Computed values

At the r2SCAN level, interstitial F diffusion in ditantalum nitride (Ta2N) [No. 162] (at the highest saddle for diffusion in three dimensions, F next to 4 Ta and 3 N) shows a q_Bader(F) of -0.83 e and a fluorine atomic volume V from Bader partitioning of 7.5 Å3.
At the transition-state theory on RPBE//r2SCAN+rVV10 level, the reaction SiF4(g) → SiF3* + F* (dissociative adsorption) at two neighbouring rebonded atoms at a step's foot (bare Si and bare Si) on otherwise H-covered Si(001)-(2×1) with SB steps (rebonded) (4.73 nm² cell) (remark: r2SCAN+rVV10 missed its lab check on barriers) shows a log10(rate/s⁻¹) per free site from the gas at 1 Torr, 400 °C of -1.6, a log10(rate/s⁻¹) per free site from the gas at 1 Torr, 600 °C of -0.6, a log10(rate/s⁻¹) per free site from the gas at 1 Torr, 800 °C of 0.0 and a log10(rate/s⁻¹) per free site from the gas at 1 Torr, 1000 °C of 0.5.
According to DD-r2SCAN, a H interstitial defect next to a native O interstitial (H_i–O_i) in alpha-quartz silica (net spin 1 μB at charge 0 and 0 μB at charge -1, in a metastable form at charge -1) (remark: such values missed their lab check) has a Franck–Condon energy EFC in final charge state 0, from the ground-state geometry of initial charge state -1 of 2.14 eV, an electron–phonon coupling strength (Huang–Rhys factor) in charge state 0, from the geometry of charge state -1 of 67, an effective harmonic phonon energy of the q = 0 potential energy curve in the 0/-1 configuration coordinate diagram of 28 meV, a Franck–Condon energy EFC in final charge state -1, from the ground-state geometry of initial charge state 0 of 2.96 eV, an electron–phonon coupling strength (Huang–Rhys factor) in charge state -1, from the geometry of charge state 0 of 52 and an effective harmonic phonon energy of the q = -1 potential energy curve in the 0/-1 configuration coordinate diagram of 54 meV.
At the rev-vdW-DF2 level, single-layer InSe stacked on polar single-layer Ga2Te3 with the α-In2Se3 structure (1×1 on 1×1 cells, the polar layer strained to fit, the polar layer's dipole towards InSe, which lies on its fourfold side) (remark: not checked against measurements; rough, as the gap is nearly or fully closed) shows a valence-band maximum (VBM) vs. vacuum above the slab of -4.688 eV and a conduction band edge Ec relative to the vacuum level on the upper side of -4.719 eV.
At the scalar-relativistic r2SCAN level, the He + Be system (two neutral atoms in free space) (lowest electronic state found) shows an energy separation of the two lowest-lying electronic configurations found at an internuclear distance of 0.9 Å of 0.07 eV, an energy separation of the two lowest-lying electronic configurations found at an internuclear distance of 1 Å of 0.04 eV, an energy separation of the two lowest-lying electronic configurations found at an internuclear distance of 1.1 Å of 0.18 eV, an energy separation of the two lowest-lying electronic configurations found at an internuclear distance of 1.2 Å of 0.35 eV, an energy separation of the two lowest-lying electronic configurations found at an internuclear distance of 1.3 Å of 0.54 eV and an energy separation of the two lowest-lying electronic configurations found at an internuclear distance of 1.4 Å of 0.74 eV.
At the scalar-relativistic CCSD(T) level, the Ga + Sr system (two neutral atoms in free space) (lowest electronic state found, relative to the separate atoms) (remark: not checked against measurements) shows an interatomic potential at 0.4 Å of 3588.2 eV, an interatomic potential at 0.45 Å of 2557.3 eV, an interatomic potential at 0.5 Å of 1873.8 eV, an interatomic potential at 0.6 Å of 1062.1 eV, an interatomic potential at 0.7 Å of 585.6 eV and an interatomic potential at 0.8 Å of 343.6 eV.
At the ωB97M-V//ωB97X-D3(BJ) level, gaseous Ru(chd) (name: (1,3-cyclohexadiene)ruthenium) (remark: not checked against measurements) shows a first vertical ionization energy of 6.23 eV, a first adiabatic ionization energy of 6.06 eV, a vertical electron affinity of 0.23 eV, an adiabatic electron affinity of 0.28 eV and a negative-ion vertical detachment energy of 0.24 eV.
At the BEEF-vdW on rev-vdW-DF2 geometries level, an ordered monolayer of the phosphonic acid C12H24F3O3P (R-PO(OH)2 → RPO3H* + H*, R = 12,12,12-trifluorododecyl, H* on a surface anion) on clean α-Al2O3(0001) surface (remark: not checked against measurements; a small difference, which magnifies errors; at one density or more, includes a rearrangement of the surface; at one density or more, protons moved, so the layer isn't quite the equation's product) shows a ΔE per added molecule (3.41 → 3.83 molecules/nm², ΔE < 0 favorable) of -2.1 eV.
At the r2SCAN level, an O vacancy (charge +1; the missing O was bonded to 4 In; nearest metals In at 2.2 Å, In at 2.2 Å, In at 2.3 Å, In at 2.3 Å and Ga at 3.8 Å) in amorphous 3:1:1 indium-gallium-zinc oxide (remark: not checked against measurements; a learned potential made the glass; it may ionize in a larger cell; this form is never the stable one in HSE06) shows an rms width of the whole ESR spectrum from In, Ga and H hyperfine coupling of 397.0 mT, a standard deviation of the full EPR spectrum due to In, Ga and H hyperfine splittings excluding the largest-contributing nucleus of 20.6 mT and a spin PR (fraction of the ~170-atom supercell) of 0.040.
At the ωB97M-V//ωB97X-D3(BJ) level, the gas-phase fragmentation of the Mo(CO)⁻ anion to Mo⁻ + CO (remark: not checked against measurements; a ground state's spin is unsure; spin-contaminated) shows an energy of dissociation at 0 K of 0.53 eV.
According to ωB97M-V//ωB97X-D3(BJ), gaseous Nb(O)H3 (name: trihydridooxoniobium) has a Nb 4d character of the added electron's orbital in the geometry-optimised anion of 84 %, a H 1s character of the added electron's orbital in the geometry-optimised anion of 7 %, a residual weight of the relaxed anion's extra-electron orbital after projecting out the occupied free-atom shells of 4 % and a r.m.s. radius of the attached electron's orbital in the geometry-optimised anion of 1.5 angstrom.
At the HSE06 on r2SCAN geometries level, an In atom (bonded to 5 O; 3.98 Å from the defect) at an O vacancy holding one H (charge -1; as H on metal; the missing O was bonded to 1 In, 1 Ga and 2 Zn; nearest metals Zn at 1.9 Å, Ga at 1.9 Å, In at 2.3 Å, Zn at 2.4 Å and Ga at 3.5 Å) in a-InGaZnO4 (low density, 5.53 g/cc) (remark: such values missed their lab check, which had only other elements; a learned potential made the glass; it may ionize in a larger cell; metals trap two of the electrons, and in HSE06 such forms are almost never as stable as charge +1) shows a QCC C_Q for In-115 of 143 MHz.
At the r2SCAN level, germanium (Ge) [No. 227] (in biaxial tension in (100), equal strains in the plane, free along its normal) shows a volume strain εV at 12% in-plane biaxial strain of 13.2 %, a volume strain εV at 14% in-plane biaxial strain of 13.9 %, a volume strain εV at 16% in-plane biaxial strain of 13.7 %, a volume strain εV at 17.3% in-plane biaxial strain of 13.3 %, a volume strain εV at 18% in-plane biaxial strain of 12.9 % and a volume strain εV at 19% in-plane biaxial strain of 11.0 %.
At the ωB97M-V/SMD//B3LYP-D4 level, the third transition state in the aqueous cleavage of the Ge-Si bond of Ge(SiH3)(OH)2-SiH3 (a cluster model of SiGe) by water (3 further explicit waters, in pure water, associative path; at this point: 2 H transfers) shows an IAO charge on the central Ge atom of 1.31 e and an IAO-derived partial atomic charge on the Si being displaced of -0.08 e.
According to scalar-relativistic r2SCAN, the Kr + Sb system (two neutral atoms in free space) (lowest electronic state found) has a highest occupied one-electron energy level at an internuclear separation of 3.5 Å of -5.54 eV and a highest occupied one-electron energy level at an internuclear separation of 3.75 Å of -5.67 eV.
At the r2SCAN+rVV10 level, a top Hf atom (originally bonded to 6 F) carrying 2 CH3 (the surface has 2 F fewer) on (100) surface of HfF4 (1.52 nm² cell) shows a Hf Bader charge of 2.65 e, a total Bader charge of the ligands of -1.04 e, an outward shift of the Hf atom of 0.15 angstrom, a shortest Hf-surface bond distance, d_min of 2.14 angstrom and a remaining back-bond count of the Hf atom to the surface of 5.
At the CCSD(T)//ωB97X-D3(BJ) level, the gas-phase ion-pair formation e⁻ + SiH2(NMe3) → SiH2⁻ + NMe3⁺ + e⁻ (remark: not checked against measurements) shows a thermochemical threshold at 0 K of 8.17 eV.
According to rev-vdW-DF2, cyclo-C(CCH2)CHCH(O)CHCHCH adsorbed on Mo(111) (remark: this method missed its lab check) has a formation energy taking CH4(g), H2O(g) and H2(g) as reference states of 6.24 eV.
According to PBE0-D3(BJ)//ωB97X-D3(BJ), the gas-phase dissociative electron attachment e⁻ + B(SiMe3)Cl2 → BCl2⁻ + SiMe3 (remark: not checked against measurements) has a thermochemical threshold at 0 K of 2.53 eV.
At the r2SCAN level, La on Ti's site in a stack of monoclinic ZrO2(010) between TiN(001) electrodes with 5.5 more O per nm² (in the electrode's outer plane at interface 1, at a site bonded to 5 N + 1 O, 9.2×10¹³ per cm²) (remark: one site in one model; only its sign was checked against measurements) shows a change in n-type Schottky barrier height, ΔSBH_n (positive with rising EWF) of 0.05 eV.
At the rev-vdW-DF2 level, gaseous Ga2(C8H15N2)2(Et)4 (C8H15N2 has SMILES CCC(C)N=C1CCC[N-]1) (from the crystal with space group P21/c, 2 formula units per primitive cell, hypothetical packing copied from the Al analogue) shows a molecular dipole moment of 0.84 D, a harmonic wavenumber of the lowest-frequency vibrational mode of 29 cm⁻¹, a ⟨Ga–N⟩ of 2.015 angstrom and a ⟨Ga–C⟩ of 2.002 angstrom.
At the transition-state theory on rev-vdW-DF2//r2SCAN+rVV10 level, the reaction O-H* + Hf(NMe2)4 → O-Hf(NMe2)3* + HNMe2 (with further changes of bonds; Hf(NMe2)4 = tetrakis(dimethylamido)hafnium) on amorphous Si2N2O with 1.7 NH2, 3.4 OH and 3.4 NH per nm² (1.18 nm² cell, gas at 10 Pa) (remark: this method missed its lab check on sticking probabilities; crowded by its periodic images; its edge-sharing tetrahedra may be unusually reactive; one patch of a glass that a learned potential made; the adsorbed molecule has a nearly broken bond; the slab has a lower form; with estimated vibrations) shows an Arrhenius activation energy of the reaction from the adsorbed state at 250 °C of 0.08 eV and a log10(k/s⁻¹) from the adsorbed state at 250 °C of 10.6.
According to transition-state theory on ωB97M-V//r2SCAN+rVV10, HfCl4 adsorbed on a full inhibitor layer of hexanethiol (bound by HexSH + OH* → C6H13S* + H2O; 4.2 per nm²) on amorphous HfO2 with 6.7 OH per nm² (1.19 nm² cell, gas at 10 Pa) (remark: not checked against measurements; one patch of a glass that a learned potential made; the adsorbed precursor has a lower state, perhaps behind a barrier; with estimated vibrations) has a log10 of the equilibrium fractional coverage by the intact molecule at 250 °C, ignoring reactions of -4.6.
According to binary-encounter-Bethe (BEB) theory on Hartree-Fock orbitals with an ωB97M-V threshold, gaseous Sb(NH2) (name: amidoantimony) (remark: not checked against measurements; a ground state's spin is unsure) has a total cross section for ionization by electron impact at 50 eV of 7.50 Å², a total cross section for ionization by electron impact at 70 eV of 7.46 Å², a total cross section for ionization by electron impact at 100 eV of 6.92 Å², a total cross section for ionization by electron impact at 200 eV of 5.15 Å², a total cross section for ionization by electron impact at 500 eV of 2.88 Å² and a total cross section for ionization by electron impact at 1000 eV of 1.71 Å².
At the r2SCAN level, an O atom (neighbours Ga at 1.87 Å (which has 4 O), Ga at 1.88 Å (3 O), Ga at 2.05 Å (5 O); 3.03 Å from the defect) at an O vacancy (charge +1; the missing O was bonded to 2 Ga; nearest metals Ga at 1.7 Å, Ga at 1.9 Å, Ga at 2.6 Å, In at 3.3 Å and In at 3.6 Å) in amorphous In-Ga mixed oxide with a molar In-to-Ga ratio of 1:2 (remark: a learned potential made the glass; this form is never the stable one in HSE06) shows a site-projected s spin magnetisation (PAW sphere) of 0.004 electrons and a p-orbital spin population in the atom's PAW sphere of 0.077 electrons.
At the ωB97M-V//ωB97X-D3(BJ) level, the reaction GeH2(NH2)2⁺(g) → GeH2(NH2)(g) + NH2⁺(g) (remark: not checked against measurements) shows an energy of dissociation at 0 K of 5.97 eV.
At the r2SCAN level, an O atom (bonded to 2 In and 1 Ga; to 3 In and 1 Ga without the defect; 3.94 Å from the defect) at interstitial H (charge +1; as a hydroxyl; nearest metals In at 2.6 Å, In at 2.6 Å, In at 2.9 Å, In at 3.2 Å and Ga at 3.4 Å) in amorphous In-Ga mixed oxide with a molar In-to-Ga ratio of 2:1 (remark: not checked against measurements; a learned potential made the glass; without the cell's charged background, about 0.2 eV higher per unit of positive charge; with the core hole its sign may differ) shows an O 1s binding energy shift in the initial-state approximation, relative to the O mean in the pristine film of 0.63 eV and an initial-state O 1s core-level binding energy shift relative to the same atom in the defect-free structure of 0.39 eV.
According to transition-state theory on r2SCAN-D4//PBE0-D3(BJ), the gas-phase reaction Sr(OtBu)2 → Sr(OH)(OtBu) + Me2C=CH2 (remark: not checked against measurements) has a decadic logarithm of k∞ in s⁻¹ at a temperature of 200 °C of -14.6, a decadic logarithm of k∞ in s⁻¹ at a temperature of 300 °C of -9.8 and a decadic logarithm of k∞ in s⁻¹ at a temperature of 400 °C of -6.3.
According to transition-state theory on rev-vdW-DF2//r2SCAN+rVV10, bis(cyclopentadienyl)ruthenium adsorbed on bare C54-TiSi2(001) (1.57 nm² cell, gas at 10 Pa) (remark: not checked against measurements; includes a rearrangement of the surface; the adsorbed molecule has a nearly broken bond; the slab has a lower form) has a log10 of the equilibrium fractional coverage by the intact molecule at 250 °C, ignoring reactions of 0.0.
At the PBEsol level, layered hexagonal phase of AlN with a boron cation fraction of 16.7%, constrained to stay flat (clamped to the wurtzite phase's (0001) plane at -3% biaxial strain, one quasi-random Al40B8N48 cell) (remark: not checked against measurements) shows a lattice parameter a of 2.934 angstrom and a cell length c of 5.272 angstrom.
According to ωB97M-V//ωB97X-D3(BJ), the gas-phase dissociative electron attachment e⁻ + CF3CH=CHF → CF3⁻ + CHF=CH (parent molecule: (E)-1,3,3,3-tetrafluoropropene) (remark: not checked against measurements) has a thermochemical threshold at 0 K of 3.01 eV.
At the ωB97M-V/SMD//B3LYP-D4 with 12 explicit outer waters level, the aqueous-phase deprotonation [Co(C2H3N3)(H2O)5]³⁺ → [Co(C2H3N3)(OH)(H2O)4]²⁺ + H⁺ (ligand, in any protonation state: 1,2,4-triazole) (remark: this method missed its lab check; the method's mean absolute error on like measurements is 1.6 log units) shows an acid dissociation constant (pKa) at 25 °C of 3.9 and a standard Gibbs energy of reaction (ΔrG°) at 25 °C of 22.2 kJ/mol.